DFT (r2SCAN) predicts that an O atom (bonded to 1 In, 1 Ga and 1 Zn; 3.36 Å from the defect) at interstitial H (charge -1; as a hydroxyl; nearest metals Zn at 2.7 Å, In at 2.8 Å, Ga at 2.8 Å, In at 3.0 Å and Zn at 3.1 Å) in InGaZnO₄ (amorphous, low density, 5.24 g/cm³) (remark: such values missed their lab check; a learned potential made the glass; metals trap two of the electrons, and in HSE06 such forms are almost never as stable as charge +1; includes a lasting rearrangement of the glass) has a C_Q(¹⁷O) of 5.55 MHz and an EFG asymmetry parameter η of 0.33.